rhombohedral Al10MgO16 in R3m | r2SCAN | mean on-site force constant Φii of Mg 242 N/m | mean on-site force constant Φii of Al 367 N/m | mean on-site force constant Φii of O 298 N/m
InPSe3S in P1 | r2SCAN (remark: signs depend on the cell's orientation) | second-order nonlinear coefficient d12 -6.04 pm/V | second-order nonlinear coefficient d23 -4.96 pm/V | second-order nonlinear coefficient d16 4.59 pm/V | second-order nonlinear coefficient d33 3.71 pm/V